Formula  Case  Method  Remark  log10 γ (reaction probability per gas-phase collision with the surface, no blocking by the layer, 300 °C)
HCOOH* dissociation to CHOH* and O* on the Rh(211) surface with 1.7 preadsorbed EtCp ligands per nm²  surface cell area 1.78 nm²  harmonic transition-state theory on r2SCAN+rVV10//rev-vdW-DF2  the same calculation in rev-vdW-DF2 missed its lab check on clean surfaces' barriers; any barrier to entering the layer is left out; the slab's lower magnetic state isn't used  -1.8
N2H4* → NH2NH* + H* on Mo(110) already carrying 1.8 × 10¹⁴ CH2CHCHCH2/cm²  surface cell area 1.12 nm²  harmonic transition-state theory on optB88-vdW//rev-vdW-DF2  the same calculation in rev-vdW-DF2 missed its lab check on clean surfaces' barriers; the layer has a lower arrangement that the search missed; any barrier to entering the layer is left out  0.0
dissociation of adsorbed N2H4 into 2 adsorbed NH2 on Ru(10-15) at an acac precoverage of 1.8 nm⁻²  1.69 nm² cell, acac: acetylacetonate  harmonic transition-state theory on optB88-vdW//rev-vdW-DF2  the same calculation in rev-vdW-DF2 missed its lab check on clean surfaces' barriers; any barrier to entering the layer is left out  0.0
HCOOH* decomposition into HCO* and OH* on the Ir(111) surface carrying 3.1 acac groups per nm²  1.61 nm² cell, acac: acetylacetonate  harmonic transition-state theory on rev-vdW-DF2  this method missed its lab check on clean surfaces' barriers; the layer has a lower arrangement that the search missed; counts from the reactant's rearranged layer; the top may be too high, as its layer is in a higher form than the reactant's; the search may have missed a lower arrangement of the layer; any barrier to entering the layer is left out  -7.3
elementary step Si3H8* → SiH3SiH2* + SiH3* over the Si termination of Mo3Si(110) in the presence of preadsorbed oxygen (17.0 atoms/nm²)  surface cell area 1.35 nm²  harmonic transition-state theory on RPBE//rev-vdW-DF2  the layer has a lower arrangement that the search missed; the surface itself rearranges; the program warned about an electronic state; counts from the reactant's rearranged layer; the top may be too high, as its layer is in a higher form than the reactant's; the search may have missed a lower arrangement of the layer; may include a further rebuilding of the surface; no saddle, and the path may rise further  -35.0